Within rVV10, a sheet of Ti2Sn3S6Se4 (C2/m) (2 layers) is found to have a mean distance to the nearest neighbour of 2.535 Å, a height between the outermost atoms of 9.319 Å and a mean spacing of the layers of 6.041 Å.

Within DFT-r2SCAN, a (110) slab of NiPd2Pt2Fe5 (No. 99) (5.6 Å thick film) is found to have a density of states within about 0.2 eV of the Fermi level of 0.710 states/eV per atom and a largest spin moment on one atom of 3.481 μB.

Si at the N position (Si_{N}) in cubic antiperovskite Sr3NBi (1 out of 7) was studied in DFT-r2SCAN, where its substitution energy equals 3.6 eV.

Zn at the Sn position (Zn_{Sn}) in NiAs-type SnPt (No. 194) (1 out of 24) was studied in DFT-HSE06, where its density of states within about 0.4 eV of the Fermi level equals 0.276 states/eV per atom.

Within DFT-HSE06, Ag at the Cu position (Ag_{Cu}) (site 1 of 3) in Cu3NiZr2Si4 (No. 115) (1 out of 12) is found to have a density of states within about 0.4 eV of the Fermi level of 0.200 states/eV per atom.

NbRb3S2Te2 (No. 42) was studied in MS1 (remark: doubtful), where its hole mass (harmonic mean over directions) equals 1.124 m_e.

BaSrV4Mo2O16 (C2/m) was studied in DFT-PBEsol, where its formation energy equals -2.5 eV/atom.

Within PET-OMat-S (machine-learned potential), Pt3Ni2Pd4 (No. 42) is found to have a formation energy of 0.0 eV/atom.

A (100) slab of Bi2Te2Se (No. 11) (12.3 Å thick film) was studied in DFT-r2SCAN, where its ionization potential equals 5.2 eV.

The (001) surface of SrGeN2 (P21/c) (7.9 Å film) was studied in DFT-r2SCAN, where its ionization potential equals 3.4 eV.

A neutral Y vacancy (V_{Y}) in PtRhY (No. 74) (36 atoms per supercell, pure elements as reference) was studied in DFT-PBEsol (remark: doubtful: it relaxed to a cell whose proportions differ from the given one's by over 8%), where its formation energy equals 2.5 eV.

Within DFT-HSE06, InAuNi2Sb (No. 156) is found to have a density of states within about 0.4 eV of the Fermi level of 0.331 states/eV per atom.